Calculated properties

Task: estimate the PBEsol result for the Si2CGe(11-20) surface in P3m1 (film thickness 6.8 Å).
Answer: electron affinity χ 4.46 eV

Task: estimate the PBE result for the ZrOSe(100) surface in P4/nmm (film thickness 3.6 Å).
Answer: electron affinity χ 4.34 eV

Q: What does RPBE give for the (10-10) surface of 4H-SiC in P63mc (10.7 Å film, hydrogen-capped)?
A: The electron affinity χ is 2.36 eV.

Task: estimate the PBE0@PBE result for a (110)-oriented surface of hafnium(IV) sulfide (HfS2) in I-42d (film thickness 5.8 Å) (remark: doubtful: the cells may differ in a second way, such as a distortion that only some of them made, so their differences needn't come from the stated change).
Answer: electron affinity χ 3.88 eV

Task: estimate the PBEsol result for the hexagonal zinc monoselenide(11-20) surface (film thickness 8.1 Å).
Answer: electron affinity χ 3.59 eV
In experiments on ZnSe (F-43m), the electron affinity is 4.09 eV (300 K).

Task: estimate the rev-vdW-DF2 result for the (11-20) surface of Cd3S2Te in P-3m1 (4.0 Å film).
Answer: electron affinity χ 3.79 eV

Task: estimate the PBE+D3(BJ) result for a freestanding sheet of α-divanadium pentoxide (thickness 1 layer).
Answer: electron affinity χ 6.71 eV
Measurements on V2O5 (Pmmn) find an electron affinity of 6.46 eV.

Task: estimate the HSE06 result for the (11-20) surface of Ca4Sb2Se in P-6m2 (5.0 Å film).
Answer: electron affinity χ 2.16 eV